Simulation summary

When the reaction Ru(dmbd)(CO)3 → Ru(dmbd)(CO)2* + CO (Ru(dmbd)(CO)3 = tricarbonyl(2,3-dimethylbutadiene)ruthenium) on adsorbate-free amorphous Al$_{2}$O$_{3}$ (1.11 nm² slab cell, gas phase at 10 Pa) is calculated with transition-state theory on r2SCAN+rVV10 (remark: one patch of a glass that a learned potential made), the Arrhenius activation energy of desorption of the gaseous product (250 °C) is 0.28 eV, the log10 of the prefactor of desorption of the gaseous product in s⁻¹ (250 °C) is 15.6 and the log10 of the rate constant of desorption of the gaseous product in s⁻¹ (250 °C) is 12.9.
We ran transition-state theory on optB88-vdW//r2SCAN+rVV10 on the reaction Ru(cymene)(chd) → C16H21Ru* + H* (by C-H scission, and then H2O leaves to the gas, taking the surface's OH with it; Ru(cymene)(chd) = (1,3-cyclohexadiene)(p-cymene)ruthenium) on OH-covered wurtzite CoO(0001) (5.7 bridging OH/nm²) as a model for the native oxide on Co (1.40 nm² slab cell, gas phase at 10 Pa) (remark: not checked against measurements; this method nearly closes the oxide's gap; with estimated vibrations) and found that its Arrhenius activation energy of desorption of the gaseous product (250 °C) is 0.86 eV and its log10 of the rate constant of desorption of the gaseous product in s⁻¹ (250 °C) is 9.3.
When the reaction [C6H5N]H* + Hf(NMe2)4 → [C6H5N]Hf(NMe2)3* + HNMe2 (Hf(NMe2)4 = tetrakis(dimethylamido)hafnium) at a full inhibitor layer of aniline (bound by aniline → C6H6N* + H*; 2.7 per nm²) on bare NiSi(010), in the setting Pnma, whose b is the shortest axis (1.13 nm² cell, gas at 10 Pa) is calculated with transition-state theory on optB88-vdW//r2SCAN+rVV10 (remark: not checked against measurements; other bonds change too; the slab has a lower form; with estimated vibrations), the Arrhenius activation energy of desorption of the gaseous product (250 °C) is 0.77 eV and the log10 of the rate constant of desorption of the gaseous product in s⁻¹ (250 °C) is 11.0.
When the reaction Mo(CO)6 → Mo(CO)5* + CO on (101) face of α-cristobalite (SiO$_{2}$) bearing 4.9 single silanol groups per square nanometer (1.63 nm² slab cell, gas phase at 10 Pa) is calculated with transition-state theory on ωB97M-V//r2SCAN+rVV10 (remark: not checked against measurements), the Arrhenius activation energy of desorption of the gaseous product (250 °C) is 0.11 eV and the log10 of the rate constant of desorption of the gaseous product in s⁻¹ (250 °C) is 12.7.
When the reaction [C4H9S]* + HfCl4 → Cl* + [C4H9S]HfCl3 at a full inhibitor layer of butanethiol (bound by BuSH → C4H9S* + ½ H2; 5.9 per nm²), less one molecule per cell, on bare copper(100) (1.01 nm² slab cell, gas phase at 10 Pa) is calculated with transition-state theory on r2SCAN+rVV10 (remark: not checked against measurements; the reference layer relaxed to a lower form; with estimated vibrations), the Arrhenius activation energy of desorption of the gaseous product (250 °C) is 0.87 eV, the log10 of the prefactor of desorption of the gaseous product in s⁻¹ (250 °C) is 19.1 and the log10 of the rate constant of desorption of the gaseous product in s⁻¹ (250 °C) is 10.7.
We ran transition-state theory on HSE06-D3(BJ)//r2SCAN+rVV10 on the reaction O-H* + HfCl4 → O-HfCl3* + HCl at a full inhibitor layer of pivalic acid (bound by tBuCOOH + OH* → C5H9O2* + H2O; 3.3 per nm²) on amorphous HfO2 with 6.7 OH per nm² (1.19 nm² cell, gas at 10 Pa) (remark: not checked against measurements; one patch of a glass that a learned potential made; the inhibitors move aside, over an unknown barrier; with estimated vibrations) and found that its Arrhenius activation energy of desorption of the gaseous product (250 °C) is 0.73 eV and its log10 of the rate constant of desorption of the gaseous product in s⁻¹ (250 °C) is 7.2.
When the reaction Ru(dmbd)(CO)3 → Ru(dmbd)(CO)2* + CO (Ru(dmbd)(CO)3 = tricarbonyl(2,3-dimethylbutadiene)ruthenium) on TiN(111), with a full layer of NH in the places of the next N (0.93 nm² cell, gas at 10 Pa) is calculated with transition-state theory on optB88-vdW//r2SCAN+rVV10 (remark: not checked against measurements; a product has no bond to the surface, and might desorb), the Arrhenius activation energy of desorption of the gaseous product (250 °C) is 0.19 eV and the log10 of the rate constant of desorption of the gaseous product in s⁻¹ (250 °C) is 12.0.
We ran transition-state theory on optB88-vdW//r2SCAN+rVV10 on the reaction C7H18NSi* + H2O → SiMe3(NEt2) + OH* at a full inhibitor layer of (diethylamino)trimethylsilane (bound by SiMe3(NEt2) → SiC7H18N* + ½ H2; 1.9 per nm²) on bare Ru(0001) (1.57 nm² cell, gas at 10 Pa) (remark: r2SCAN+rVV10 missed its lab check on layers' densities and losses; other bonds change too) and found that its Arrhenius activation energy of desorption of the gaseous product (250 °C) is 1.20 eV and its log10 of the rate constant of desorption of the gaseous product in s⁻¹ (250 °C) is 6.0.
We ran transition-state theory on r2SCAN+rVV10 on the reaction N-H* + Si(NCO)4 → N-Si(NCO)3* + HNCO on amorphous Si3N4 with 4.3 NH2 and 4.3 NH per nm² (1.16 nm² cell, gas at 10 Pa) (remark: not checked against measurements; its edge-sharing tetrahedra may be unusually reactive; one patch of a glass that a learned potential made; the slab has a lower form) and found that its Arrhenius activation energy of desorption of the gaseous product (250 °C) is 0.48 eV, its log10 of the prefactor of desorption of the gaseous product in s⁻¹ (250 °C) is 16.3 and its log10 of the rate constant of desorption of the gaseous product in s⁻¹ (250 °C) is 11.7.
When the reaction [C4H9O3P]H* + Ru(EtCp)2 → [C4H9O3P]Ru(EtCp)* + EtCpH (Ru(EtCp)2 = bis(ethylcyclopentadienyl)ruthenium) at a full inhibitor layer of butylphosphonic acid (bound by BuPO3H2 + OH* → PC4H10O3* + H2O; 3.4 per nm²), less one molecule per cell, on amorphous MoO$_{3}$ surface bearing 4.1 OH groups per square nanometer, a model of the native oxide on Mo metal (1.46 nm² slab cell, gas phase at 10 Pa) is calculated with transition-state theory on r2SCAN+rVV10 (remark: not checked against measurements; may be too low, as electrons probably enter the slab's coarsely sampled conduction band; one patch of a glass that a learned potential made; the reference layer relaxed to a lower form; with estimated vibrations), the Arrhenius activation energy of desorption of the gaseous product (250 °C) is 1.62 eV, the log10 of the prefactor of desorption of the gaseous product in s⁻¹ (250 °C) is 18.7 and the log10 of the rate constant of desorption of the gaseous product in s⁻¹ (250 °C) is 3.0.
We ran transition-state theory on r2SCAN+rVV10 on the reaction Ge-H* + HfCl4 → Ge-Cl* + HfHCl3 on Ge(100)-(2×1), with one H on each dimer atom (1.28 nm² cell, gas at 10 Pa) (remark: not checked against measurements) and found that its Arrhenius activation energy of desorption of the gaseous product (250 °C) is 0.69 eV, its log10 of the prefactor of desorption of the gaseous product in s⁻¹ (250 °C) is 17.5 and its log10 of the rate constant of desorption of the gaseous product in s⁻¹ (250 °C) is 10.8.
We ran transition-state theory on optB88-vdW//r2SCAN+rVV10 on the reaction O-H* + MoO2Cl2 → O-MoO2Cl* + HCl at a full inhibitor layer of butylphosphonic acid (bound by BuPO3H2 + OH* → PC4H10O3* + H2O; 1.4 per nm²) on amorphous WO3 with 4.1 OH per nm² (a model of tungsten's native oxide) (1.46 nm² cell, gas at 10 Pa) (remark: not checked against measurements; one patch of a glass that a learned potential made; with estimated vibrations) and found that its Arrhenius activation energy of desorption of the gaseous product (400 °C) is 0.41 eV and its log10 of the rate constant of desorption of the gaseous product in s⁻¹ (400 °C) is 12.7.
When the reaction O-H* + Ru(EtCp)2 → O-Ru(EtCp)* + EtCpH (Ru(EtCp)2 = bis(ethylcyclopentadienyl)ruthenium) on hydroxylated (0001) surface of wurtzite ZnO with 5.6 bridging OH groups per nm² (1.08 nm² slab cell, gas phase at 10 Pa) is calculated with transition-state theory on rev-vdW-DF2//r2SCAN+rVV10 (remark: not checked against measurements; the polar slab has an unscreened field), the Arrhenius activation energy of desorption of the gaseous product (250 °C) is 0.80 eV and the log10 of the rate constant of desorption of the gaseous product in s⁻¹ (250 °C) is 10.9.
We ran transition-state theory on optB88-vdW//r2SCAN+rVV10 on the reaction C3H9OSi* + H2 → C3H10OSi + H* at a full inhibitor layer of (dimethylamino)trimethylsilane (bound by SiMe3(NMe2) + H* → SiC3H9* + C2H7N; 2.5 per nm²) on model Ru native oxide: disordered RuO$_{2}$ overlayer on Ru(0001), 3.8 OH per nm² (1.57 nm² slab cell, gas phase at 10 Pa) (remark: r2SCAN+rVV10 missed its lab check on layers' densities and losses; its electronic state is in doubt; one patch of a glass that a learned potential made; with estimated vibrations) and found that its Arrhenius activation energy of desorption of the gaseous product (250 °C) is 1.39 eV and its log10 of the rate constant of desorption of the gaseous product in s⁻¹ (250 °C) is 5.0.
When the reaction C3H9OSi* + H* → C3H10OSi at a full inhibitor layer of (dimethylamino)trimethylsilane (bound by SiMe3(NMe2) + H* → SiC3H9* + C2H7N; 2.3 per nm²) on hydroxylated rutile SnO2(110), with 4.7 terminal OH and 4.7 bridging OH per nm² (1.29 nm² cell) is calculated with transition-state theory on optB88-vdW//r2SCAN+rVV10 (remark: r2SCAN+rVV10 missed its lab check on layers' densities and losses; sensitive to the slab's thickness), the Arrhenius activation energy of desorption of the gaseous product (250 °C) is 2.11 eV and the log10 of the rate constant of desorption of the gaseous product in s⁻¹ (250 °C) is -1.5.
We ran transition-state theory on rev-vdW-DF2//r2SCAN+rVV10 on the reaction C6H9* + H2 → BuCCH + H* at a full inhibitor layer of 1-hexyne (bound by BuCCH → C6H9* + ½ H2; 5.4 per nm²) on bare W(110) (1.48 nm² cell, gas at 10 Pa) (remark: r2SCAN+rVV10 missed its lab check on layers' densities and losses) and found that its Arrhenius activation energy of desorption of the gaseous product (250 °C) is 3.81 eV and its log10 of the rate constant of desorption of the gaseous product in s⁻¹ (250 °C) is -16.2.
When the reaction [C4H10O3P]* + Ru(tmm)(CO)3 → [C4H10O3P]Ru(tmm)(CO)2* + CO (Ru(tmm)(CO)3 = tricarbonyl(trimethylenemethane)ruthenium) at a full inhibitor layer of butylphosphonic acid (bound by BuPO3H2 + OH* → PC4H10O3* + H2O; 4.7 per nm²) on amorphous Ta2O5 with 4.7 OH per nm² (1.27 nm² cell, gas at 10 Pa) is calculated with transition-state theory on ωB97M-V//r2SCAN+rVV10 (remark: not checked against measurements; one patch of a glass that a learned potential made; the separated products may be too high; the slab has a lower form; with estimated vibrations), the Arrhenius activation energy of desorption of the gaseous product (250 °C) is 0.11 eV and the log10 of the rate constant of desorption of the gaseous product in s⁻¹ (250 °C) is 11.5.
When the reaction Ru(EtCp)* + H2 → RuH* + EtCpH on Cu2O(100) with 5.6 bridging OH per nm² (a model of copper's native oxide), carrying the product of O-H* + Ru(EtCp)(dmpd) → O-Ru(EtCp)* + Hdmpd (1.43 nm² slab cell, gas phase at 10 Pa) is calculated with transition-state theory on HSE06-D3(BJ)//r2SCAN+rVV10 (remark: not checked against measurements; the precursor's own reaction is doubtful), the Arrhenius activation energy of desorption of the gaseous product (250 °C) is 2.60 eV and the log10 of the rate constant of desorption of the gaseous product in s⁻¹ (250 °C) is -5.2.
When the reaction C6H6N* + H* → aniline at a full inhibitor layer of aniline (bound by aniline + OH* → C6H6N* + H2O; 3.3 per nm²) on hydroxylated hexagonal La$_{2}$O$_{3}$(0001) (10.0 OH/nm²) (surface cell area 1.20 nm²) is calculated with transition-state theory on HSE06-D3(BJ)//r2SCAN+rVV10 (remark: r2SCAN+rVV10 missed its lab check on layers' densities and losses; other bonds change too; the slab has a lower form; the surface has many forms, and lower ones may exist), the Arrhenius activation energy of desorption of the gaseous product (250 °C) is 1.01 eV and the log10 of the rate constant of desorption of the gaseous product in s⁻¹ (250 °C) is 8.2.
When the reaction Mo(C6H6)2 → Mo(C6H6)* + C6H6 on amorphous TiO2 with 4.1 OH per nm² (1.46 nm² cell, gas at 10 Pa) is calculated with transition-state theory on optB88-vdW//r2SCAN+rVV10 (remark: not checked against measurements; its electronic state is in doubt; one patch of a glass that a learned potential made), the Arrhenius activation energy of desorption of the gaseous product (250 °C) is 0.55 eV and the log10 of the rate constant of desorption of the gaseous product in s⁻¹ (250 °C) is 10.9.
We ran transition-state theory on optB88-vdW//r2SCAN+rVV10 on the reaction O-H* + RuCp2 → O-Ru(C5H5)* + CpH (RuCp2 = bis(cyclopentadienyl)ruthenium) on 4H-SiC(0001) with each outermost Si atom capped by a single OH (0.98 nm² slab cell, gas phase at 10 Pa) (remark: not checked against measurements; on the hexagonally stacked one of this polytype's two terraces) and found that its Arrhenius activation energy of desorption of the gaseous product (250 °C) is 0.36 eV and its log10 of the rate constant of desorption of the gaseous product in s⁻¹ (250 °C) is 12.1.
When the reaction Si-H* + Hf(MeCp)2Me(OMe) → Si-Hf(MeCp)2(OMe)* + CH4 (Hf(MeCp)2Me(OMe) = methoxo(methyl)bis(methylcyclopentadienyl)hafnium) on H-passivated Si(110) with a single H bonded to every outermost Si atom (1.25 nm² slab cell, gas phase at 10 Pa) is calculated with transition-state theory on HSE06-D3(BJ)//r2SCAN+rVV10 (remark: not checked against measurements), the Arrhenius activation energy of desorption of the gaseous product (250 °C) is 0.08 eV and the log10 of the rate constant of desorption of the gaseous product in s⁻¹ (250 °C) is 12.4.
We ran transition-state theory on r2SCAN+rVV10 on the reaction Ru(cymene)(chd) → Ru(cymene)* + chd (Ru(cymene)(chd) = (1,3-cyclohexadiene)(p-cymene)ruthenium) on hydroxylated monoclinic ZrO2(-111), with 4.5 bridging OH per nm² (1.33 nm² cell, gas at 10 Pa) (remark: not checked against measurements; other bonds change too) and found that its Arrhenius activation energy of desorption of the gaseous product (250 °C) is 0.53 eV, its log10 of the prefactor of desorption of the gaseous product in s⁻¹ (250 °C) is 16.2 and its log10 of the rate constant of desorption of the gaseous product in s⁻¹ (250 °C) is 11.1.